Simulation summary

crystal & case & functional & remark & quadrupole coupling C_Q of ⁷¹Ga [MHz] \\
\hline
a-InGaZnO4 obtained at a quenching rate of 3 K ps⁻¹ & Ga atom (bonded to 4 O at 1.83 to 1.88 Å), defect-free quenched configuration #3 & r2SCAN with semicore states & such values missed their lab check; a learned potential made the glass & 18.0 \\
Ga2O3 in the amorphous phase & Ga atom (bonded to 5 O; 3.05 Å from the defect) at an O vacancy holding one H (charge +1; as H on metal; the missing O was bonded to 3 Ga; nearest metals Ga at 1.8 Å, Ga at 2.0 Å, Ga at 2.3 Å, Ga at 3.1 Å and Ga at 3.2 Å) & LAK on r2SCAN geometries & such values missed their lab check; a learned potential made the glass & -13.2 \\